Computed values

With r²SCAN+rVV10, we obtain for Pb3Po2At2 (C2/m) a ΔE_hull of 23 meV atom⁻¹, a crystallographic density Dx of 8.58 g/cm³, a ΔEf with SOC of -0.283 eV/atom and a DOS at EF with SOC of 0.002 per eV per atom.